crystal, space group, theory, result
Cr-Rh-Ru compound CrRh6Ru, "P4/mmm, tetragonal", WC, density of states within about 0.2 eV of the Fermi level 1.126 states/eV per atom; spin polarisation near the Fermi level 12.41 %; largest spin moment on one atom 1.797 μB
ordered Hf0.25Ti0.75Ge, "Pmmm, orthorhombic", rev-vdW-DF2, density of states within about 0.2 eV of the Fermi level 0.503 states/eV per atom